| Compound | Space group | System | Method | WF [eV] |
|---|---|---|---|---|
| (111) Mg₆Bi₂N surface | Fm3̄m | thickness t = 20.8 Å | mTASK | 2.64 |